We ran HSE06 on r2SCAN geometries on an In atom (bonded to 6 O; 2.29 Å from the defect) at an O vacancy (charge +2; the missing O was bonded to 1 In, 1 Ga and 2 Zn; nearest metals Zn at 1.6 Å, In at 2.3 Å, Zn at 2.3 Å, Ga at 2.7 Å and In at 3.4 Å) in amorphous InGaZnO4 cooled from the melt at 270 K/ps (remark: such values missed their lab check, which had only other elements; a learned potential made the glass) and found that its ¹¹⁵In NQCC (C_Q) is -89 MHz.